Relaxed structures from a DFT study of the etch step (*N)(*O)2Si(NH2) + H2O(g) → (*O)2Si(NH2)(OH) + *NH (H2O breaking the Si-N back bond) on amorphous Si2N2O with 1.7 NH2, 3.4 OH and 3.4 NH per nm²

They can include metastable forms, forms that only their symmetry keeps from distorting, and reference structures, such as a clean host or a free molecule. Many lattices were held, and may come from another functional. Learned potentials proposed many of the starting structures, and made any amorphous part.

A slab (26 H, 38 N, 19 O and 35 Si atoms), relaxed in r2SCAN+rVV10 with the first 43 atoms held:
118
Lattice="10.922 0 0 0.0679 10.7905 0 0 0 27.5" pbc="T T F"
H 0.708 9.594 6
H 10.115 7.177 6.79
N 0.896 10.101 6.853
H 7.609 5.787 6.981
H 4.85 7.588 7.139
H 3.106 3.447 7.18
H 0.412 4.178 7.151
H 6.426 8.573 7.28
H 3.903 5.499 7.486
H 7.761 3.693 7.649
O 9.733 1.228 7.785
H 4.053 0.94 7.923
N 7.094 8.241 7.956
Si 10.594 10.637 7.956
N 2.712 3.195 8.079
Si 4.576 6.609 8.206
Si 7.427 6.565 8.23
Si 10.137 7.73 8.165
N 9.49 9.339 8.226
N 7.232 0.273 8.261
Si 1.631 9.395 8.302
H 3.095 9.39 8.338
N 7.762 3.069 8.437
Si 1.142 3.917 8.402
H 6.286 0.528 8.525
Si 8.35 1.501 8.583
N 0.922 7.84 8.628
Si 3.59 1.934 8.909
Si 7.85 9.495 8.861
N 6.018 6.035 9.082
N 8.939 6.819 9.06
N 0.775 10.541 9.269
N 3.588 7.161 9.469
O 0.424 2.97 9.571
N 1.164 5.246 9.554
Si 1.85 6.815 9.665
O 4.874 2.335 9.835
O 2.588 1.441 10.069
Si 8.107 3.356 10.133
N 8.503 1.684 10.305
N 9.365 4.446 10.44
Si 9.002 6.091 10.548
Si 0.161 4.258 10.594
Si 1.453 0.444 10.609
N 7.654 9.659 10.621
Si 6.159 5.466 10.726
N 6.687 3.829 10.955
Si 3.834 7.184 11.189
Si 7.768 0.539 11.259
Si 5.565 2.568 11.29
O 10.333 6.611 11.291
N 2.102 7.262 11.347
O 2.444 10.039 11.275
N 7.521 6.313 11.373
O 4.796 5.897 11.498
N 0.42 1.043 11.882
N 6.265 1.109 11.97
O 4.395 8.381 12.145
Si 1.794 8.783 12.067
N 0.123 9.111 12.076
O 4.591 3.373 12.288
N 0.413 4.02 12.323
Si 7.96 9.218 12.339
N 8.794 10.737 12.55
Si 10.416 7.642 12.555
Si 10.465 10.619 12.693
Si 0.821 2.415 12.869
Si 7.991 6.413 13.011
N 8.816 7.912 12.979
N 2.446 2.228 13.3
Si 5.919 0.191 13.457
N 6.649 9.346 13.466
Si 3.658 3.386 13.58
Si 10.739 5.073 13.706
N 8.973 5.158 13.745
N 0.358 6.74 13.699
N 2.299 8.684 13.717
Si 3.971 8.987 13.659
N 4.311 10.694 13.751
O 3.146 4.83 14.084
N 6.821 6.423 14.228
O 10.904 2.148 14.27
O 10.73 10.477 14.316
Si 3.237 1.139 14.4
O 6.602 1.057 14.691
Si 6.415 8.055 14.697
Si 1.363 7.675 14.776
N 4.34 2.446 14.867
O 6.731 3.741 14.863
Si 7.685 5.05 14.945
N 4.756 8.215 14.95
N 0.587 4.577 15.159
Si 0.333 0.884 15.261
Si 5.962 2.397 15.401
H 4.211 7.485 15.409
N 2.027 0.691 15.506
H 0.316 3.682 15.54
Si 2.23 5.016 15.459
H 10.805 9.131 15.5
N 2.341 6.682 15.781
H 7.756 0.323 15.885
O 0.479 8.474 15.891
O 7.321 8.321 16.052
H 2.243 0.032 16.247
H 3.288 3.348 16.413
H 7.698 7.498 16.414
N 8.235 5.35 16.532
H 9.234 5.495 16.638
O 8.13 0.006 16.729
O 10.554 0.96 16.691
O 2.817 4.148 16.7
H 8.007 9.838 16.685
H 9.634 0.581 16.776
H 2.194 6.919 16.757
N 6.151 2.23 17.071
H 7.893 4.752 17.274
H 6.683 1.461 17.457
H 5.562 2.691 17.744

A slab (26 H, 38 N, 19 O and 35 Si atoms), relaxed in r2SCAN+rVV10 with the first 43 atoms held:
118
Lattice="10.922 0 0 0.0679 10.7905 0 0 0 27.5" pbc="T T F"
H 0.708 9.594 6
H 10.115 7.177 6.79
N 0.896 10.101 6.853
H 7.609 5.787 6.981
H 4.85 7.588 7.139
H 3.106 3.447 7.18
H 0.412 4.178 7.151
H 6.426 8.573 7.28
H 3.903 5.499 7.486
H 7.761 3.693 7.649
O 9.733 1.228 7.785
H 4.053 0.94 7.923
N 7.094 8.241 7.956
Si 10.594 10.637 7.956
N 2.712 3.195 8.079
Si 4.576 6.609 8.206
Si 7.427 6.565 8.23
Si 10.137 7.73 8.165
N 9.49 9.339 8.226
N 7.232 0.273 8.261
Si 1.631 9.395 8.302
H 3.095 9.39 8.338
N 7.762 3.069 8.437
Si 1.142 3.917 8.402
H 6.286 0.528 8.525
Si 8.35 1.501 8.583
N 0.922 7.84 8.628
Si 3.59 1.934 8.909
Si 7.85 9.495 8.861
N 6.018 6.035 9.082
N 8.939 6.819 9.06
N 0.775 10.541 9.269
N 3.588 7.161 9.469
O 0.424 2.97 9.571
N 1.164 5.246 9.554
Si 1.85 6.815 9.665
O 4.874 2.335 9.835
O 2.588 1.441 10.069
Si 8.107 3.356 10.133
N 8.503 1.684 10.305
N 9.365 4.446 10.44
Si 9.002 6.091 10.548
Si 0.161 4.258 10.594
Si 1.459 0.44 10.607
N 7.648 9.655 10.61
Si 6.159 5.461 10.725
N 6.685 3.829 10.95
Si 7.76 0.536 11.239
Si 3.837 7.166 11.186
Si 5.562 2.572 11.302
O 10.34 6.589 11.295
N 2.107 7.249 11.347
O 2.459 10.034 11.263
N 7.519 6.31 11.38
O 4.787 5.869 11.492
N 0.418 1.03 11.878
N 6.273 1.114 11.949
N 0.136 9.098 12.029
O 4.415 8.359 12.132
Si 1.807 8.778 12.052
N 0.396 3.993 12.339
Si 7.956 9.228 12.328
O 4.657 3.345 12.389
Si 10.424 7.643 12.539
N 8.796 10.744 12.521
Si 10.46 10.595 12.652
Si 0.845 2.384 12.876
Si 7.988 6.437 13.015
N 8.826 7.926 12.955
N 2.474 2.183 13.237
N 6.651 9.38 13.443
Si 5.944 0.233 13.451
Si 3.655 3.36 13.639
Si 4.004 8.988 13.638
Si 10.743 5.084 13.7
N 0.365 6.751 13.694
N 2.322 8.682 13.697
N 4.347 10.693 13.724
N 8.978 5.191 13.769
O 3.132 4.816 14.1
O 0.08 2.06 14.332
N 6.854 6.503 14.269
O 10.693 10.402 14.27
Si 3.219 1.077 14.372
O 6.65 1.124 14.634
Si 6.446 8.148 14.72
Si 1.382 7.684 14.758
N 4.119 2.41 14.977
O 6.772 3.856 15.029
Si 7.733 5.183 15.017
N 4.773 8.248 14.955
Si 0.397 0.708 15.248
H 9.301 2.299 15.182
N 0.576 4.577 15.157
N 2.06 0.462 15.432
H 4.255 7.486 15.391
H 0.368 3.64 15.473
Si 2.22 5.028 15.47
Si 7.047 2.344 15.603
H 10.721 9.027 15.569
H 4.753 2.487 15.754
N 2.352 6.692 15.768
O 0.507 8.461 15.902
N 8.698 2.237 16.002
O 7.334 8.536 16.036
H 2.365 10.479 16.041
H 7.83 7.794 16.412
H 3.104 3.339 16.547
H 8.991 2.971 16.641
N 8.364 5.535 16.56
O 10.684 0.688 16.723
H 9.748 0.997 16.712
H 9.358 5.694 16.664
H 2.207 6.937 16.743
O 2.743 4.21 16.769
O 6.183 2.295 16.999
H 6.16 1.444 17.448
H 7.925 5.233 17.417

A slab (26 H, 38 N, 19 O and 35 Si atoms), relaxed in r2SCAN+rVV10 with the first 43 atoms held:
118
Lattice="10.922 0 0 0.0679 10.7905 0 0 0 27.5" pbc="T T F"
H 0.708 9.594 6
H 10.115 7.177 6.79
N 0.896 10.101 6.853
H 7.609 5.787 6.981
H 4.85 7.588 7.139
H 3.106 3.447 7.18
H 0.412 4.178 7.151
H 6.426 8.573 7.28
H 3.903 5.499 7.486
H 7.761 3.693 7.649
O 9.733 1.228 7.785
H 4.053 0.94 7.923
N 7.094 8.241 7.956
Si 10.594 10.637 7.956
N 2.712 3.195 8.079
Si 4.576 6.609 8.206
Si 7.427 6.565 8.23
Si 10.137 7.73 8.165
N 9.49 9.339 8.226
N 7.232 0.273 8.261
Si 1.631 9.395 8.302
H 3.095 9.39 8.338
N 7.762 3.069 8.437
Si 1.142 3.917 8.402
H 6.286 0.528 8.525
Si 8.35 1.501 8.583
N 0.922 7.84 8.628
Si 3.59 1.934 8.909
Si 7.85 9.495 8.861
N 6.018 6.035 9.082
N 8.939 6.819 9.06
N 0.775 10.541 9.269
N 3.588 7.161 9.469
O 0.424 2.97 9.571
N 1.164 5.246 9.554
Si 1.85 6.815 9.665
O 4.874 2.335 9.835
O 2.588 1.441 10.069
Si 8.107 3.356 10.133
N 8.503 1.684 10.305
N 9.365 4.446 10.44
Si 9.002 6.091 10.548
Si 0.161 4.258 10.594
Si 1.451 0.442 10.608
N 7.642 9.65 10.617
Si 6.159 5.46 10.728
N 6.686 3.826 10.948
Si 7.757 0.533 11.246
Si 3.841 7.177 11.182
Si 5.567 2.567 11.3
O 10.335 6.621 11.288
N 2.11 7.269 11.345
O 2.449 10.046 11.278
N 7.52 6.296 11.403
O 4.788 5.877 11.493
N 0.389 1.027 11.865
N 6.276 1.115 11.975
O 4.445 8.372 12.11
Si 1.813 8.788 12.074
N 0.142 9.115 12.126
N 0.447 4.022 12.3
Si 7.952 9.217 12.342
O 4.659 3.367 12.364
N 8.781 10.736 12.531
Si 10.423 7.639 12.564
Si 10.441 10.619 12.702
Si 0.828 2.403 12.816
Si 8.015 6.388 13.04
N 8.817 7.908 12.976
N 2.458 2.183 13.147
Si 5.946 0.249 13.495
N 6.668 9.379 13.494
Si 3.621 3.364 13.58
Si 4.051 8.97 13.631
Si 10.825 5.074 13.676
N 9.077 5.179 13.729
N 0.411 6.745 13.684
N 2.369 8.674 13.703
N 4.348 10.681 13.742
O 3.15 4.837 14.062
O 10.93 2.165 14.231
Si 3.177 1.077 14.305
N 6.97 6.418 14.386
O 10.596 10.511 14.355
O 6.57 1.202 14.686
Si 1.421 7.68 14.75
Si 6.491 8.1 14.754
N 4.063 2.412 14.906
N 4.814 8.167 14.918
N 0.649 4.566 15.138
Si 8.029 5.183 15.123
Si 0.33 0.902 15.227
N 1.981 0.523 15.357
O 7.466 3.671 15.403
H 4.261 7.443 15.375
H 10.851 9.155 15.417
H 0.345 3.695 15.546
Si 2.274 5.029 15.458
H 4.706 2.432 15.674
N 2.38 6.695 15.776
O 0.508 8.493 15.837
Si 6.996 2.186 15.895
H 2.233 10.503 15.937
O 7.358 8.56 16.067
H 8.019 0.238 16.543
H 9.473 6.388 16.493
H 3.025 3.296 16.557
N 8.657 5.79 16.597
H 7.73 7.817 16.567
O 10.699 1.139 16.705
O 2.87 4.234 16.75
N 8.09 1.22 16.807
H 9.704 1.266 16.768
H 2.232 6.936 16.751
O 5.831 2.522 17.02
H 5.543 3.437 17.109
H 8.837 5.13 17.342
H 7.929 1.286 17.806

A slab (26 H, 38 N, 19 O and 35 Si atoms), relaxed in r2SCAN+rVV10 with the first 43 atoms held:
118
Lattice="10.922 0 0 0.0679 10.7905 0 0 0 27.5" pbc="T T F"
H 0.708 9.594 6
H 10.115 7.177 6.79
N 0.896 10.101 6.853
H 7.609 5.787 6.981
H 4.85 7.588 7.139
H 3.106 3.447 7.18
H 0.412 4.178 7.151
H 6.426 8.573 7.28
H 3.903 5.499 7.486
H 7.761 3.693 7.649
O 9.733 1.228 7.785
H 4.053 0.94 7.923
N 7.094 8.241 7.956
Si 10.594 10.637 7.956
N 2.712 3.195 8.079
Si 4.576 6.609 8.206
Si 7.427 6.565 8.23
Si 10.137 7.73 8.165
N 9.49 9.339 8.226
N 7.232 0.273 8.261
Si 1.631 9.395 8.302
H 3.095 9.39 8.338
N 7.762 3.069 8.437
Si 1.142 3.917 8.402
H 6.286 0.528 8.525
Si 8.35 1.501 8.583
N 0.922 7.84 8.628
Si 3.59 1.934 8.909
Si 7.85 9.495 8.861
N 6.018 6.035 9.082
N 8.939 6.819 9.06
N 0.775 10.541 9.269
N 3.588 7.161 9.469
O 0.424 2.97 9.571
N 1.164 5.246 9.554
Si 1.85 6.815 9.665
O 4.874 2.335 9.835
O 2.588 1.441 10.069
Si 8.107 3.356 10.133
N 8.503 1.684 10.305
N 9.365 4.446 10.44
Si 9.002 6.091 10.548
Si 0.161 4.258 10.594
Si 1.45 0.443 10.608
N 7.646 9.652 10.616
Si 6.159 5.461 10.727
N 6.688 3.827 10.948
Si 3.839 7.179 11.182
Si 7.761 0.534 11.25
Si 5.565 2.572 11.299
O 10.333 6.621 11.291
N 2.107 7.269 11.345
O 2.445 10.045 11.278
N 7.521 6.296 11.399
O 4.79 5.883 11.493
N 0.391 1.03 11.869
N 6.278 1.119 11.977
O 4.436 8.373 12.113
Si 1.809 8.788 12.075
N 0.137 9.115 12.13
O 4.644 3.389 12.338
N 0.441 4.024 12.305
Si 7.951 9.209 12.338
N 8.781 10.73 12.537
Si 10.417 7.64 12.567
Si 10.443 10.622 12.708
Si 0.837 2.406 12.818
Si 8.003 6.382 13.04
N 8.811 7.901 12.982
N 2.469 2.191 13.146
Si 5.95 0.227 13.481
N 6.657 9.357 13.474
Si 3.618 3.389 13.563
Si 4.044 8.974 13.633
Si 10.808 5.076 13.683
N 9.057 5.171 13.744
N 0.4 6.747 13.69
N 2.363 8.676 13.703
N 4.352 10.684 13.734
O 3.121 4.847 14.06
O 0.034 2.173 14.243
Si 3.21 1.1 14.304
N 6.926 6.394 14.357
O 10.617 10.525 14.36
O 6.599 1.126 14.694
Si 6.482 8.081 14.744
Si 1.413 7.686 14.753
N 4.108 2.444 14.878
N 4.807 8.185 14.931
Si 7.969 5.148 15.107
Si 0.371 0.907 15.228
N 0.618 4.586 15.155
N 2.024 0.53 15.358
O 7.358 3.645 15.359
H 4.256 7.457 15.386
H 10.847 9.163 15.427
Si 2.252 5.036 15.462
H 0.334 3.701 15.551
H 4.704 2.589 15.674
N 2.37 6.7 15.778
O 0.519 8.513 15.844
Si 6.992 2.147 15.874
H 2.259 10.468 15.88
O 7.367 8.504 16.055
H 7.867 7.757 16.431
H 9.614 5.991 16.528
H 8.115 0.263 16.561
H 3.09 3.332 16.561
N 8.629 5.749 16.572
O 10.758 1.144 16.714
N 8.158 1.257 16.781
H 9.773 1.305 16.752
O 2.813 4.237 16.759
H 2.229 6.942 16.754
O 5.822 2.489 16.999
H 8.444 5.25 17.432
H 5.532 1.739 17.526
H 8.087 1.37 17.785

A slab (26 H, 38 N, 19 O and 35 Si atoms), relaxed in r2SCAN+rVV10 with the first 43 atoms held:
118
Lattice="10.922 0 0 0.0679 10.7905 0 0 0 27.5" pbc="T T F"
H 0.708 9.594 6
H 10.115 7.177 6.79
N 0.896 10.101 6.853
H 7.608 5.787 6.981
H 4.85 7.588 7.139
H 3.106 3.447 7.18
H 0.412 4.178 7.15
H 6.426 8.573 7.28
H 3.903 5.499 7.486
H 7.761 3.693 7.649
O 9.733 1.228 7.785
H 4.053 0.94 7.923
N 7.094 8.241 7.956
Si 10.594 10.637 7.956
N 2.712 3.195 8.079
Si 4.576 6.609 8.206
Si 7.427 6.565 8.23
Si 10.137 7.73 8.165
N 9.49 9.339 8.226
N 7.232 0.273 8.261
Si 1.631 9.395 8.302
H 3.095 9.39 8.338
N 7.762 3.068 8.436
Si 1.142 3.917 8.402
H 6.286 0.528 8.525
Si 8.35 1.5 8.583
N 0.922 7.84 8.628
Si 3.59 1.934 8.909
Si 7.85 9.495 8.861
N 6.018 6.035 9.082
N 8.939 6.819 9.06
N 0.775 10.541 9.269
N 3.588 7.161 9.469
O 0.424 2.97 9.571
N 1.164 5.246 9.554
Si 1.85 6.815 9.665
O 4.874 2.335 9.835
O 2.588 1.441 10.069
Si 8.107 3.356 10.133
N 8.503 1.684 10.304
N 9.365 4.446 10.44
Si 9.002 6.091 10.548
Si 0.161 4.258 10.594
Si 1.459 0.44 10.607
N 7.648 9.655 10.611
Si 6.16 5.461 10.724
N 6.685 3.829 10.95
Si 7.76 0.536 11.239
Si 3.837 7.166 11.186
Si 5.562 2.573 11.302
O 10.34 6.589 11.296
N 2.107 7.249 11.347
O 2.458 10.034 11.263
N 7.519 6.31 11.38
O 4.787 5.869 11.491
N 0.418 1.03 11.878
N 6.273 1.114 11.949
N 0.135 9.098 12.03
O 4.415 8.36 12.132
Si 1.807 8.778 12.052
N 0.396 3.993 12.34
Si 7.956 9.229 12.328
O 4.657 3.346 12.39
Si 10.424 7.643 12.539
N 8.796 10.744 12.521
Si 10.46 10.595 12.652
Si 0.846 2.385 12.875
Si 7.987 6.437 13.016
N 8.825 7.926 12.955
N 2.474 2.184 13.237
N 6.652 9.381 13.444
Si 5.943 0.234 13.451
Si 3.655 3.36 13.64
Si 4.003 8.988 13.638
Si 10.742 5.084 13.701
N 0.364 6.75 13.695
N 2.322 8.681 13.697
N 4.347 10.693 13.724
N 8.977 5.191 13.77
O 3.132 4.815 14.102
O 0.08 2.061 14.331
N 6.853 6.504 14.269
O 10.692 10.403 14.271
Si 3.218 1.077 14.372
O 6.65 1.126 14.633
Si 6.446 8.149 14.72
Si 1.381 7.683 14.759
N 4.119 2.409 14.977
O 6.769 3.859 15.032
Si 7.732 5.185 15.018
N 4.773 8.249 14.956
Si 0.396 0.709 15.249
H 9.299 2.302 15.174
N 0.575 4.577 15.157
N 2.059 0.463 15.433
H 4.255 7.486 15.39
H 0.367 3.641 15.475
Si 2.219 5.028 15.472
Si 7.047 2.346 15.602
H 10.721 9.028 15.569
H 4.752 2.486 15.754
N 2.351 6.692 15.769
O 0.507 8.461 15.903
N 8.699 2.243 15.997
O 7.335 8.537 16.035
H 2.365 10.479 16.041
H 7.823 7.792 16.414
H 8.993 2.982 16.631
H 3.101 3.339 16.556
N 8.361 5.54 16.561
O 10.681 0.692 16.722
H 9.746 1.008 16.708
H 9.354 5.707 16.663
H 2.206 6.937 16.744
O 2.741 4.212 16.773
O 6.186 2.291 17.001
H 6.165 1.438 17.444
H 7.927 5.235 17.419
